{"formula": "W2Al", "sg": "I4/mcm", "xc": "HSE06", "remark": "without LO-TO splitting", "highest Γ-point phonon frequency [cm^-1]": 549}
{"formula": "Pb2S3Sr", "sg": "P-3m1", "xc": "r²SCAN", "electron effective mass m* [m_e]": 0.26}
{"formula": "tetragonal perovskite SRO", "sg": "I4/mcm", "xc": "MACE-MPA-0 (machine-learned potential)", "softest optical mode frequency at q = 0 (negative if unstable) [cm^-1]": -67.03}
{"formula": "La3ZnCd", "sg": "Cmcm", "xc": "HSE06", "volume [A^3/atom]": 31}
{"formula": "ordered Ba0.5Ca0.5ZnGe", "sg": "P-3m1", "xc": "PET-OMAD-S (machine-learned potential)", "remark": "without LO-TO splitting", "highest Γ-point phonon frequency [cm^-1]": 217}
{"formula": "platinum", "xc": "r²SCAN", "room-temperature resistivity [μΩ cm]": 10, "measured": "resistivity = 9.8 μΩ cm (annealed)"}
{"formula": "Sc4Se3STe2", "sg": "C2", "xc": "r²SCAN", "volume [A^3/atom]": 27}
{"formula": "ordered CrTe1.5Se0.5", "sg": "P21", "xc": "PBEsol", "ΔH_f [eV atom⁻¹]": -0.2}